DFT results

1. C dangling bond (backed by three Si) near the interface of nitrided SiO2 on 4H-SiC(11-20), site 0.8 Å into 4H-SiC from slab interface 2: HSE06 (remark: one site in one model; this method failed its lab check) ε_vert(0 → -1) − E_VBM of 4H-SiC 2.37 eV, structural relaxation energy after vertical charging, q = 0 to q = -1 0.64 eV, ε_vert(-1 → 0) − E_VBM of 4H-SiC 1.08 eV, structural relaxation energy after vertical charging, q = -1 to q = 0 0.65 eV, ΔQ = (Σ mi ΔR_i²)^½ between charge states 0 and -1 1.3 amu^½ Å